Computed values

According to r2SCAN, an O atom (bonded to 2 In, 1 Ga and 1 Zn; 2.26 Å from the defect) at an O vacancy (charge +2; the missing O was bonded to 2 In, 1 Ga and 1 Zn; nearest metals Ga at 1.6 Å, Zn at 1.9 Å, In at 2.5 Å, In at 2.7 Å and In at 3.3 Å) in amorphous In-Ga-Zn oxide (In:Ga:Zn = 2:1:2) (remark: not checked against measurements; a learned potential made the glass; includes a lasting rearrangement of the glass; without the cell's charged background, about 0.2 eV higher per unit of positive charge; with the core hole its sign may differ) has an O 1s binding energy shift in the initial-state approximation, relative to the O mean in the pristine film of 0.42 eV and an O 1s BE shift (initial state only, same atom, defective minus pristine) of 0.28 eV.
According to rev-vdW-DF2, Cu(P(CH3)3)(acac) adsorbed on Al-terminated θ-CuAl2(001) precovered with 10.9 Al per nm² (1.83 nm² cell, acac: acetylacetonate) (remark: the surface itself rearranges; an adsorbed state may be short-lived; it may split as it lands) has a shortest adsorbate-to-substrate Cu–Al bond distance of 2.46 Å, a shortest adsorbate-to-substrate O–Al bond distance of 1.80 Å, a shortest adsorbate-to-substrate C–Al bond distance of 2.08 Å, a length of the longest C-C bond within the adsorbed species of 1.53 Å, an intramolecular Cu–O bond length of the adsorbed species of 2.19 Å and a d_max(C-O) within the adsorbate of 1.47 Å.
At the HSE06 ΔSCF on r2SCAN+rVV10 geometries level, a C atom (in a molecule with no bond to the surface; bonded to 3 H and C; one of 3 alike) of intact adsorbed tBuCOOH on (101)-oriented α-cristobalite SiO₂ with surface concentrations of 2.4 × 10¹⁴ OSi(CH3)3/cm² and 2.4 × 10¹⁴ OH/cm² (coverage = 0.61/nm2) (remark: its lab check passed, but had no case like this; one of several forms of this termination; at best metastable, as a reacted form is lower) shows an E_B(C 1s) (adsorbate-free surface E_vac = 0, calibrated to one experimental line) of 289.89 eV.
At the rev-vdW-DF2 level, SiIOH adsorbed on Mo/Si-terminated tetragonal MoSi2(110) (remark: some starts fell apart, so it may be short-lived) shows a shortest adsorbate-surface Si-Si bond length of 2.40 Å, a shortest adsorbate-to-substrate Si–Mo bond distance of 2.46 Å, a shortest adsorbate-to-substrate I–Mo bond distance of 2.88 Å, an intramolecular O–H bond length of the adsorbed species of 0.97 Å, an intramolecular O–Si bond length of the adsorbed species of 1.66 Å and an intramolecular Si–I bond length of the adsorbed species of 2.82 Å.
According to r2SCAN+rVV10, a C atom (in C5H7O2; bonded to H and 2 C) of reacted acetylacetone (enol) (split into C5H7O2 (on Hf) and H (on O)) on hydroxylated monoclinic HfO2(-111), with 2.3 terminal OH, 2.3 bridging OH and 2.3 H2O per nm² (coverage 0.76 per nm²) (remark: other products may be lower) has a bond distance R(C–H) of 1.08 Å, a minimum bond distance r_min(C–C) of 1.40 Å, a C-C bond length (max) of 1.41 Å and a vertical distance above the highest heavy atom of the adsorbate-free surface of 2.4 Å.
At the optB88-vdW on rev-vdW-DF2 geometries level, an ordered monolayer of the alkyne C10H18 (R-C≡CH → RCC* + ½ H2, R = octyl) on clean RuAl(110) (packing density 3.99 molecules/nm², 1 per supercell) (remark: this kind of calculation missed its lab check; r2SCAN+rVV10's magnetism here may be an artefact; such changes were mostly too negative; noisy by about 0.05 eV) shows a work function shift ΔΦ on coating of -0.71 eV.
At the RPBE//rev-vdW-DF2 level, the reaction step c-C5H5* → CHCHCHCHCH* over Rh(100) (remark: not checked against measurements) shows a ΔE of reaction with adsorbates at infinite separation of 0.67 eV.
According to RPBE on rescaled r2SCAN geometries, a suspended (101)-oriented film, 2.96 nm in thickness, of Al₃Hf in #139 (D0_22, 33-layer slab, both surfaces Al-terminated, cleavage plane 0.90 Å above the next Al plane) (remark: this method missed its lab check on elements' work functions; partly reconstructed from the ideal cut) has an electron work function of 4.06 eV.